Simulation summary

DFT (r2SCAN) predicts that PtTi2ScN (space group No. 63) has a crystallographic density Dx of 7.99 g/cc, an energy relative to the most stable decomposition products of 148 meV atom⁻¹, an E_coh of 6.06 eV per atom and a DOS(EF) of 0.55 per eV per atom.

DFT (r2SCAN) gives RuLaCa2O6 (space group No. 7) a crystallographic density Dx of 5.22 g/cc, an energy relative to the most stable decomposition products of -18 meV atom⁻¹ and an E_coh of 5.86 eV per atom.

DFT (r2SCAN) predicts that SnIn4Se4 (space group No. 205) has a crystallographic density Dx of 5.52 g/cc, an energy relative to the most stable decomposition products of -9 meV atom⁻¹ and an E_coh of 3.17 eV per atom.

revTPSS predicts that OsY8Si7O28 (space group No. 8) has a crystallographic density Dx of 4.35 g/cc.

DFT (r2SCAN) predicts that delafossite CuSmO2 has a crystallographic density Dx of 6.20 g/cc and an energy relative to the most stable decomposition products of 35 meV atom⁻¹.

DFT (r2SCAN) predicts that ZrZnAl2 (space group P4/mmm) (no spin) has a crystallographic density Dx of 5.23 g/cc, an E_coh of 4.10 eV per atom and a DOS(EF) of 0.234 per eV per atom.

Experiment gives Bi2Pd (C2/m) a density of 11.5 g/cm³ (froodite, synthetic, measured). DFT (r2SCAN) gives monoclinic Bi2Pd a crystallographic density Dx of 11.31 g/cc, an energy relative to the most stable decomposition products of 18 meV atom⁻¹, an E_coh of 3.08 eV per atom and a DOS(EF) of 0.36 per eV per atom.

DFT (r2SCAN) gives Ru2MgY3 (space group No. 123) a crystallographic density Dx of 6.04 g/cc, an energy relative to the most stable decomposition products of -4 meV atom⁻¹, an E_coh of 4.75 eV per atom and a DOS(EF) of 0.59 per eV per atom.